{"compound": "Bi₄O₅Se", "space_group": "Cmme, No. 67", "method": "r2SCAN+rVV10", "formation energy from the elements [eV/atom]": -1.18}
{"compound": "Cs₂CrTiCl₆", "space_group": "C2, No. 5", "method": "r2SCAN+U", "formation energy from the elements [eV/atom]": -1.95}
{"compound": "TmHf₄Ni₅", "space_group": "Cmmm, No. 65", "method": "DFT (r2SCAN)", "formation energy from the elements [eV/atom]": -0.44}
{"compound": "HfBO", "space_group": "P-3m1, No. 164", "method": "r2SCAN+rVV10", "formation energy from the elements [eV/atom]": -2.09}